Computed values

Task: estimate the HSE result for KBiO₂ [No. 15].
Answer: computed bandgap 2.87 eV

Task: estimate the r²SCAN result for BaGaBi2 [C2/c].
Answer: computed bandgap 0.00 eV

Experimentally, Ga2O3 (R-3c) has a band gap of 5.1 eV (α, corundum).
Q: What does HSE give for corundum-type Ga₂O₃?
A: The computed bandgap is 4.62 eV.

Task: estimate the r2SCAN+rVV10 result for CaLaMgTaO₆ [No. 4] (non-spin-polarized).
Answer: computed bandgap 4.82 eV

Task: estimate the HSE result for ZrBe8Si7As4P12 [P1].
Answer: computed bandgap 1.73 eV

Q: What does r²SCAN give for NaCu3Sb2 [P-3m1]?
A: The computed bandgap is 0.00 eV.

Task: estimate the HSE result for Ba24Cr7O44(SeO4) [Cm].
Answer: computed bandgap 1.87 eV

Task: estimate the HSE result for S₄N₂ [No. 102].
Answer: computed bandgap 2.12 eV

Task: estimate the HSE result for CaLu₂Te₄ [No. 10].
Answer: computed bandgap 1.30 eV

Measurements on Nb3B2 (P4/mbm) find a band gap of 0 eV (metallic, no gap).
Task: estimate the r²SCAN result for Nb₃B₂ [No. 127] (non-spin-polarized).
Answer: computed bandgap 0.00 eV

Task: estimate the HSEsol result for HgCd₂Se₂S [No. 36].
Answer: computed bandgap 1.11 eV

Task: estimate the HSE result for ScSb24As7S48 [Cm].
Answer: computed bandgap 1.88 eV

Task: estimate the HSE result for Sr₃Ta₂O₇ [No. 139].
Answer: computed bandgap 0.00 eV

Q: What does HSEsol give for Al₃₂BiSb₁₅P₁₆ [No. 82]?
A: The computed bandgap is 1.66 eV.

Q: What does r2SCAN+rVV10 give for NASICON-type CaZr₄(PO₄)₆?
A: The computed bandgap is 5.10 eV.

Task: estimate the HSEsol result for Cs₁₂YHg₁₂Sb₁₁Se₃₆ [No. 8] (non-spin-polarized).
Answer: computed bandgap 1.85 eV